Na2MgPt2O6 in C2/m by r2SCAN => Mg quadrupolar coupling constant C_Q (absolute value) 6.60 MHz, highest-frequency Mg NQR line 1.85 MHz